amorphous SiO2 with 4.1 OH/nm², band of the antisymmetric deformation of CH3 bonded to N (mixed with the antisymmetric deformation of CH3 bonded to C; scissor of CH2 bonded to C and N; 4 modes per cell) at the reacting site before the step (O)2Hf(NEtMe)2* + H2O → (O)2Hf(NEtMe)(OH)* + HNEtMe (earlier: Hf(NEtMe)4 binds at O-H and loses NEtMe as HNEtMe, then the grafted group loses NEtMe as HNEtMe to another O-H), computational cell 1.5 nm² in area; DFT-PBEsol (remark: such values missed their lab check in r2SCAN+rVV10; one small patch, and a learned potential made the glass); intensity-weighted ⟨ν̃_harm⟩: 1410 1/cm